[HSE06 hybrid DFT] monoclinic ZrO2 (P21/c), vacancy of O next to a vacancy of Zr (remark: v_Zr can rearrange into a lower defect): Eb (positive = bound) for n-type limit, EF = Ec = 0.24 eV
[HSE06 hybrid DFT] rhombohedral LaAlO3 (R-3c), vacancy of Al next to interstitial H (remark: a level of v_Al–H_i may be missing): Eb (positive = bound) for n-type limit, EF = Ec = -0.11 eV